{"formula": "tetragonal Hf2Ge", "sg": "I4/mcm, #140", "case": "Pt-for-Ge substitution, 1/8 substitution", "xc": "r²SCAN", "density of states within about 0.4 eV of the Fermi level [states/eV per atom]": 0.580}